First-principles data

RuPb₂ in P4₂/mnm, no. 136 | PBEsol | ΔH_f: 0.3 eV atom⁻¹
TiNbN2 in I41/amd | optB86b-vdW (remark: doubtful: it includes the strain energy of another functional's geometry) | ΔH_f: -1.6 eV atom⁻¹
B4Al4P6SbAs in Imm2 | LDA (remark: doubtful: it includes the strain energy of another functional's geometry) | ΔH_f: -0.1 eV atom⁻¹
ZrSn₃Se₃S₅ in P1, no. 1 | r²SCAN (remark: doubtful: it includes the strain energy of another functional's geometry) | ΔH_f: -0.7 eV atom⁻¹
YSc2AlN4 in P2/m | PBE | ΔH_f: -1.5 eV atom⁻¹
CoPtNi in Imm2, no. 44 | PBE | ΔH_f: -0.1 eV atom⁻¹
Na₃AgIn₂ in Fd-3m, no. 227 | optB88-vdW (remark: doubtful: it includes the strain energy of another functional's geometry) | ΔH_f: -0.2 eV atom⁻¹
LuCoTeSe in P3m1 | revPBE (remark: doubtful: it includes the strain energy of another functional's geometry) | ΔH_f: -0.5 eV atom⁻¹
ZrWTe₈ in P422, no. 89 | PET-OMat-S (machine-learned potential) | ΔH_f: -0.3 eV atom⁻¹
chalcopyrite CuAlS2 in I-42d | PBE+D3(BJ) | ΔH_f: -0.9 eV atom⁻¹
SiGeN₂O in P2₁, no. 4 | r²SCAN | ΔH_f: -1.2 eV atom⁻¹
Th₂Al in I4/mcm, no. 140 | LDA (remark: doubtful: it includes the strain energy of another functional's geometry) | ΔH_f: -0.2 eV atom⁻¹
ordered Sc₀.₈Al₀.₂N in I4/mmm, no. 139 | LDA (remark: doubtful: it includes the strain energy of another functional's geometry) | ΔH_f: -2.3 eV atom⁻¹
ZrNbB4 in Immm | rev-vdW-DF2 (remark: doubtful: it includes the strain energy of another functional's geometry) | ΔH_f: -0.9 eV atom⁻¹
Sc₂InN₃ in P-3m1, no. 164 | MACE-MPA-0 (machine-learned potential) | ΔH_f: -1.2 eV atom⁻¹
GeSi₃C₃Sn in Cm, no. 8 | PBE (remark: doubtful: it includes the strain energy of another functional's geometry) | ΔH_f: 0.3 eV atom⁻¹